Computed values

[DFT (LDA)] B2 RuAl, antimony incorporated on the ruthenium sublattice, 1/16 substitution: substitution energy = 1.54 eV